DFT results

Task: estimate the r2SCAN result for Ir-193 Mossbauer data on intermetallic CoIr (space group P4/mmm).
Answer: isomer shift against Ir metal (Ir) 0.61 mm/s